Computed values

formula, space group, system, functional, remark, result
antifluorite Ir₂P, -, DFT-r2SCAN optimised crystal structure, PBEsol + Boltzmann transport with a constant mean free path, the same calculation in r2SCAN missed its lab check; the lattice has imaginary phonons at 295 K in one or more functionals, nH(295 K) from the magnitude of the mean Hall coefficient 2.73 ×10²² cm⁻³; Hall mobility at 295 K divided by the mean free path in nm 2.49 cm²/Vs
Zr5Sn3, P63/mcm, r2SCAN structure, r2SCAN with spin–orbit coupling + Boltzmann transport with a constant mean free path, the same calculation in r2SCAN missed its lab check, nH(295 K) from the magnitude of the mean Hall coefficient 2.28 ×10²² cm⁻³; Hall mobility at 295 K divided by the mean free path in nm 0.936 cm²/Vs
Pt5CdAs, P4/mmm, r2SCAN structure, r2SCAN + Boltzmann transport with a constant mean free path, this method missed its lab check, nH(295 K) from the magnitude of the mean Hall coefficient 1.16 ×10²² cm⁻³; Hall mobility at 295 K divided by the mean free path in nm 3.50 cm²/Vs
tetragonal Nb₃Au₂, I4/mmm, DFT-r2SCAN optimised crystal structure, HSE06 + Boltzmann transport with a constant mean free path, the same calculation in r2SCAN missed its lab check, nH(295 K) from the magnitude of the mean Hall coefficient 5.66 ×10²² cm⁻³; Hall mobility at 295 K divided by the mean free path in nm 0.844 cm²/Vs
PdBe5, F-43m, r2SCAN structure, HSE06 + Boltzmann transport with a constant mean free path, the same calculation in r2SCAN missed its lab check, nH(295 K) from the magnitude of the mean Hall coefficient 0.722 ×10²² cm⁻³; Hall mobility at 295 K divided by the mean free path in nm 3.34 cm²/Vs
LuRuB2, Pnma, "r2SCAN structure, axes b < a < c", PBEsol + Boltzmann transport with a constant mean free path, the same calculation in r2SCAN missed its lab check, nH(295 K) from the magnitude of the mean Hall coefficient 1.68 ×10²² cm⁻³; Hall mobility at 295 K divided by the mean free path in nm 1.78 cm²/Vs
hexagonal YRu₃B₂, P6/mmm, DFT-r2SCAN optimised crystal structure, r2SCAN with spin–orbit coupling + Boltzmann transport with a constant mean free path, the same calculation in r2SCAN missed its lab check, nH(295 K) from the magnitude of the mean Hall coefficient 39.7 ×10²² cm⁻³; Hall mobility at 295 K divided by the mean free path in nm 0.137 cm²/Vs
rhombohedral SrNi₁₂B₆, R-3m, DFT-r2SCAN optimised crystal structure, r2SCAN with spin–orbit coupling + Boltzmann transport with a constant mean free path, the same calculation in r2SCAN missed its lab check, nH(295 K) from the magnitude of the mean Hall coefficient 6.68 ×10²² cm⁻³; Hall mobility at 295 K divided by the mean free path in nm 0.646 cm²/Vs
orthorhombic V₃GeN, Cmcm, "r²SCAN geometry, a < c < b setting", HSE06 + Boltzmann transport with a constant mean free path, "the same calculation in r2SCAN missed its lab check; a lower, magnetic state may exist", nH(295 K) from the magnitude of the mean Hall coefficient 2.96 ×10²² cm⁻³; Hall mobility at 295 K divided by the mean free path in nm 1.59 cm²/Vs
orthorhombic La₂Rh₃Si₅, Ibam, "r2SCAN cell and atomic positions, with b > a > c", r2SCAN + Boltzmann transport with a constant mean free path, "this method missed its lab check; the bands' parts of the mean Hall coefficient nearly cancel, so unequal scattering could change even its sign", nH(295 K) from the magnitude of the mean Hall coefficient 1.45 ×10²² cm⁻³; Hall mobility at 295 K divided by the mean free path in nm 1.72 cm²/Vs
CsCl-type LaTl, Pm-3m, DFT-r2SCAN optimised crystal structure, PBEsol + Boltzmann transport with a constant mean free path, the same calculation in r2SCAN missed its lab check; the mean Hall coefficient's sign depends on the scattering that is assumed, nH(295 K) from the magnitude of the mean Hall coefficient 29.4 ×10²² cm⁻³; Hall mobility at 295 K divided by the mean free path in nm 0.0956 cm²/Vs
hexagonal SnNb₃S₆, P6₃/mcm, DFT-r2SCAN optimised crystal structure, r2SCAN + Boltzmann transport with a constant mean free path, "this method missed its lab check; so anisotropic that a polycrystal's value can lie far from the mean; numerically unsure, as it hardly conducts in one direction", nH(295 K) from the magnitude of the mean Hall coefficient 0.424 ×10²² cm⁻³
tetragonal RuSn₂, I4/mcm, DFT-r2SCAN optimised crystal structure, PBEsol + Boltzmann transport with a constant mean free path, the same calculation in r2SCAN missed its lab check, nH(295 K) from the magnitude of the mean Hall coefficient 4.96 ×10²² cm⁻³; Hall mobility at 295 K divided by the mean free path in nm 1.18 cm²/Vs
cubic BaIrP, P2₁3, DFT-r2SCAN optimised crystal structure, LAK + Boltzmann transport with a constant mean free path, the same calculation in r2SCAN missed its lab check, nH(295 K) from the magnitude of the mean Hall coefficient 0.651 ×10²² cm⁻³; Hall mobility at 295 K divided by the mean free path in nm 2.51 cm²/Vs
monoclinic Hg₂AsF₆, C2/m, "r²SCAN geometry, a < c < b setting", LAK + Boltzmann transport with a constant mean free path, "the same calculation in r2SCAN missed its lab check; without dispersion, so weakly bound layers or chains may lie too far apart; so anisotropic that a polycrystal's value can lie far from the mean; numerically unsure, as it hardly conducts in one direction", nH(295 K) from the magnitude of the mean Hall coefficient 0.229 ×10²² cm⁻³
cubic LuB₁₂, Fm-3m, DFT-r2SCAN optimised crystal structure, PBEsol + Boltzmann transport with a constant mean free path, the same calculation in r2SCAN missed its lab check, nH(295 K) from the magnitude of the mean Hall coefficient 1.34 ×10²² cm⁻³; Hall mobility at 295 K divided by the mean free path in nm 2.54 cm²/Vs
tetragonal Cr₂B, I4/mcm, DFT-r2SCAN optimised crystal structure, r2SCAN + Boltzmann transport with a constant mean free path, this method missed its lab check; the lattice has imaginary phonons at 295 K in one or more functionals; so anisotropic that a polycrystal's value can lie far from the mean, nH(295 K) from the magnitude of the mean Hall coefficient 3.98 ×10²² cm⁻³; Hall mobility at 295 K divided by the mean free path in nm 1.78 cm²/Vs
orthorhombic Sc₅Re₂C₇, Cmmm, "r2SCAN cell and atomic positions, with b > a > c", r2SCAN with spin–orbit coupling + Boltzmann transport with a constant mean free path, the same calculation in r2SCAN missed its lab check; so anisotropic that a polycrystal's value can lie far from the mean, nH(295 K) from the magnitude of the mean Hall coefficient 0.956 ×10²² cm⁻³; Hall mobility at 295 K divided by the mean free path in nm 2.28 cm²/Vs
tetragonal Pd₅CdAs, P4/mmm, DFT-r2SCAN optimised crystal structure, PBEsol + Boltzmann transport with a constant mean free path, the same calculation in r2SCAN missed its lab check, nH(295 K) from the magnitude of the mean Hall coefficient 2.70 ×10²² cm⁻³; Hall mobility at 295 K divided by the mean free path in nm 1.56 cm²/Vs
tetragonal LaAuBi₂, P4/nmm, DFT-r2SCAN optimised crystal structure, r2SCAN with spin–orbit coupling + Boltzmann transport with a constant mean free path, "the same calculation in r2SCAN missed its lab check; without dispersion, so weakly bound layers or chains may lie too far apart; may not be converged; so anisotropic that a polycrystal's value can lie far from the mean", nH(295 K) from the magnitude of the mean Hall coefficient 0.393 ×10²² cm⁻³; Hall mobility at 295 K divided by the mean free path in nm 4.62 cm²/Vs
orthorhombic Ni₃B, Pnma, "r2SCAN cell and atomic positions, with b > a > c", r2SCAN + Boltzmann transport with a constant mean free path, "this method missed its lab check; the bands' parts of the mean Hall coefficient nearly cancel, so unequal scattering could change even its sign", nH(295 K) from the magnitude of the mean Hall coefficient 9.80 ×10²² cm⁻³; Hall mobility at 295 K divided by the mean free path in nm 0.605 cm²/Vs
hexagonal YPdPb, P-62m, DFT-r2SCAN optimised crystal structure, HSE06 + Boltzmann transport with a constant mean free path, the same calculation in r2SCAN missed its lab check; so anisotropic that a polycrystal's value can lie far from the mean, nH(295 K) from the magnitude of the mean Hall coefficient 0.653 ×10²² cm⁻³; Hall mobility at 295 K divided by the mean free path in nm 3.54 cm²/Vs
monoclinic Bi₇Cu₄S₁₂, C2/m, "relaxed using the r2SCAN functional, b the shortest axis and a the longest", r2SCAN + Boltzmann transport with a constant mean free path, this method missed its lab check; so anisotropic that a polycrystal's value can lie far from the mean, nH(295 K) from the magnitude of the mean Hall coefficient 0.0825 ×10²² cm⁻³; Hall mobility at 295 K divided by the mean free path in nm 9.52 cm²/Vs
orthorhombic ScPtGa, Pnma, "r2SCAN-relaxed structure, b < a < c", HSE06 + Boltzmann transport with a constant mean free path, the same calculation in r2SCAN missed its lab check; so anisotropic that a polycrystal's value can lie far from the mean, nH(295 K) from the magnitude of the mean Hall coefficient 6.62 ×10²² cm⁻³; Hall mobility at 295 K divided by the mean free path in nm 0.678 cm²/Vs